Computed values

## bare amorphous InGaZnO4, C atom (bonded to 3 H and C; one of 3 alike) of intact adsorbed dicobalt hexacarbonyl tert-butylacetylene, coverage 0.86 per nm²
PBEsol ΔSCF on r2SCAN+rVV10 geometries results
remark: not checked against measurements; one small patch, and a learned potential made the glass
core-level C 1s binding-energy shift (relative to C bonded to 3 H and C in gaseous CCTBA): -0.30 eV

## reaction MoF5* → MoF4* + F* on Si-terminated tetragonal MoSi2(112) precovered with 6.5 CH3 per nm², 1.24 nm² cell
rev-vdW-DF2 results
remark: the layer has a lower arrangement that the search missed; the saddle has no imaginary mode on a rigid slab; the surface itself rearranges; the layer rearranges into a higher form than its reference, and a lower one may exist; may include a further rebuilding of the surface
Mo-F separation at the saddle point for the dissociating bond: 3.29 Å
net QTAIM charge on the adsorbate in the transition state: -2.50 e
ZPE difference between transition state and initial state: -0.01 eV

## the reaction SiCl4* → SiCl3* + Cl* on Ni-terminated δ-Ni2Si(100) (axes b < a < c) precovered with 2.9 CH2CHCH2 per nm², 1.05 nm² cell
optB88-vdW//rev-vdW-DF2 results
remark: the same calculation in rev-vdW-DF2 missed its lab check on clean surfaces' barriers; the layer rearranges into a higher form than its reference, and a lower one may exist
reaction barrier measured from the adsorbed reactant: 1.01 eV
TS energy vs. gas-phase reactant: 0.35 eV

## amorphous multicomponent oxide with In, Ga and Zn cations in a mole ratio of 2:3:1, In atom (bonded to 6 O; to 5 O without the defect; 3.56 Å from the defect) at an O vacancy with one H 2.1 Å away (charge -1; as H on metal; the missing O was bonded to 1 In and 2 Ga; the metals nearest to the vacant site are Ga at 1.6 Å, Ga at 1.6 Å, In at 2.3 Å, Ga at 3.5 Å and Ga at 3.8 Å)
HSE06 on r2SCAN geometries results
remark: such values missed their lab check, which had only other elements; a learned potential made the glass; metals trap two of the electrons, and in HSE06 such forms are almost never as stable as charge +1
nuclear quadrupole interaction constant C_Q(¹¹⁵In): -342 MHz

## non-crystalline GeSe, one Ar atom, at one cell's bottleneck, in a ring of 7 Ge and 6 Se atoms, centred 2.15 Å from the nearest atom of the undisturbed glass, closest contact Ar to Ge 2.80 Å
r2SCAN+rVV10 results
remark: a learned potential made the glass; bonds of the glass change
distance covered in the barrier-crossing hop: 4.3 Å
maximum displacement of any glass atom between the initial and final states of the hop: 1.0 Å
ΔE‡ for that one hop from the shallower to the deeper site (coarser settings): 1.15 eV
migration energy Em for that individual jump from its deeper side, computed with coarser settings: 1.16 eV

## a-SiOₓ, x = 1.5, with a single Ge interstitial, charge +1, Fermi level at mid-gap, mean over cells' lowest sites
DFT-r2SCAN results
remark: not checked against measurements; the glass is a bond-switching model; charge or spin leaves the guest in some cells
formation energy in the Ge-rich limit (bulk Ge reference): 3.22 eV
solution energy relative to an isolated Ge atom: -0.65 eV

## TiSi2 (Fddd), free-standing 3.1 nm thick (111) film, with a the shortest axis and c the longest, 50 atomic layers, both faces Si-terminated and cut 0.28 Å above the next Si layer, 300 K, current along [1-10], by projection on atomic spheres
DFT-r2SCAN results
remark: partly reconstructed from the ideal cut
ballistic conductance projected onto layer 19 from the top (Si), normalised to the total: 0.5 %
ballistic conductance projected onto layer 20 from the top (Si), normalised to the total: 0.5 %
ballistic conductance projected onto layer 21 from the top (Si), normalised to the total: 0.5 %
ballistic conductance projected onto layer 22 from the top (Ti), normalised to the total: 4.3 %
ballistic conductance projected onto layer 23 from the top (Ti), normalised to the total: 4.4 %
ballistic conductance projected onto layer 24 from the top (Si), normalised to the total: 0.5 %

## interstitial O near the Al2O3/Ga-terminated GaAs(001) interface, 1.0 Å into the amorphous Al2O3 from interface 2, the lower cation-terminated (001) face of GaAs against Al2O3, bonded to 1 Al + 2 Ga at charge +2, bonded to 1 Al + 2 Ga at charge -2
DFT-HSE06 results
remark: one site in one model; includes a wider rearrangement of the stack; the defect moves or rebonds away from this site; not converged with the cell's size; this method missed its lab check
ε(0/-2) − E_VBM, GaAs: 0.97 eV
conduction band minimum of GaAs minus the (0/-2) charge transition level: 0.28 eV
ε(0/-2) − E_VBM, a-Al2O3: 3.73 eV
separation between the amorphous Al2O3 conduction-band edge and the 0/-2 trap level, EC − Et: 1.71 eV

## SiH4* → SiH3* + H* on Co/Si-terminated CoSi(100) with 4.3 preadsorbed PF3 per nm², 1.17 nm² cell
rev-vdW-DF2 results
remark: not checked against measurements
reaction energy relative to isolated adsorbed species, without coadsorbate interactions: -0.12 eV

## amorphous In-Ga-Zn oxide (In:Ga:Zn = 3:2:1), O atom (bonded to 2 In, 1 Ga and 1 Zn; to 2 In and 1 Ga without the defect; 3.28 Å from the defect) at an O vacancy (charge 0; the missing O was bonded to 2 In, 1 Ga and 1 Zn; nearest metals Zn at 1.5 Å, Ga at 1.7 Å, In at 2.2 Å, In at 2.7 Å and In at 3.2 Å)
DFT-r2SCAN results
remark: such values missed their lab check; a learned potential made the glass
¹⁷O NMR quadrupolar coupling parameter C_Q: 3.61 MHz
η (EFG): 0.85

## (001)Si/Si4O5N2 structure, Si atom (bonded to 1 O at 1.64 Å and 3 Si at 2.36 to 2.48 Å; 2.5 Å from the defect's centre; 1.1 Å into the Si from the interface) at a regular Si-Si bond with added F (charge -1; 1.0 Å into the Si from the interface) in a stack
r2SCAN ΔSCF on HSE06 geometries results
remark: atoms' shifts narrowly missed their lab check; one small model of the interface; atoms move off their sites; a bond of the stack has broken; the frozen core made Si's shifts 12% too large in test molecules
Si 2p core-level shift relative to the mean binding energy inside defect-free Si: 0.52 eV

## alpha-quartz silica (#154), H_i–P_Si, net spin 0 μB at charge 0 and 1 μB at charge -1
HSE06 + one-dimensional multiphonon theory results
remark: one charge is never the lowest (negative U); one vibration describes it poorly; such values missed their lab check badly, and real capture can be far faster
electron trapping cross-section at 300 K, direct multiphonon mechanism, trap charge 0 before capture: 5.8e-24 cm²
electron trapping cross-section at 450 K, direct multiphonon mechanism, trap charge 0 before capture: 3.2e-21 cm²
direct multiphonon rate coefficient for electron capture at T = 300 K into the defect with initial charge q = 0: 9.7e-17 cm³/s

## Cl-terminated Si0.5Ge0.5(100)-(2×1) with one Cl per dimer atom, etch step (*Ge)2SiCl2 → the surface without it + SiCl2(g) (SiCl2 leaving; once the site has reacted with 1 HCl), at the Si that starts bonded to Cl at 2.05, Cl at 2.07, Ge at 2.40 and Ge at 2.41 Å, whose 2.41 Å bond breaks, whose 2.40 Å bond breaks, 1.22 nm² cell
HSE06-D3(BJ)//r2SCAN+rVV10 results
remark: not checked against measurements; includes the strain of a crowded layer; one random arrangement of the alloy
ΔE_rxn to the adsorbed (pre-desorption) products: 1.90 eV

## β-silicon nitride, Ti_Si–Si_N, charge +2, spin 3/2, on the N site with 3 Si at a mean 1.74 Å, about Cs symmetry, nucleus: Si with 4 N at 1.73 to 1.75 Å, 4.14 Å from the atom with the most spin, mean of 2 alike
DFT-HSE06 results
remark: the ground state is unsure; the isotropic part lacks core polarization
Si-29 contact hyperfine constant: -6.06 MHz
anisotropic part b of the silicon-29 hyperfine interaction (where A∥ = a + 2b): -0.50 MHz

## gas-phase ligand exchange Cu(iPr-amd) + BCl3 → CuCl + BCl2N(C(CH3)(NCH(CH3)2))(CH(CH3)2), iPr-amd: N,N'-diisopropylacetamidinate
ωB97X-D3(BJ) results
interatomic distance R(Cu-Cl) of the newly created bond in the first product: 2.08 Å
Mayer bond order (MBO) of the newly formed Cu–Cl bond in the first product: 0.94
partial atomic charge (Hirshfeld) on Cu in product 1: 0.42 e
d(B–N) of the new bond in the second product: 1.57 Å
MBO of the newly formed B–N bond in product 2: 1.65
Hirshfeld atomic charge of B in the second reaction product: 0.12 e

## Ga DB backed by three N atoms near the interface of SiO2 with the polar faces of Al0.25Ga0.75N, 0.6 Å into the Al0.25Ga0.75N from interface 1, the metal face, (0001), of Al0.25Ga0.75N against SiO2, total charge 0, reaction: Ga• + H2 → Ga-H + H
DFT-r2SCAN results
remark: one path at one site in one model; not checked against measurements
reaction energy ΔEr with non-interacting reactants and non-interacting products: 1.29 eV